Simulation summary

With PBE+D3, we obtain for ordered Si2.5Ge0.5C2 (No. 8) (under uniaxial strain of -0.5% in the [100] direction) a mean density of states in a window of roughly ±0.2 eV centred on EF of 0.103 states/eV per atom.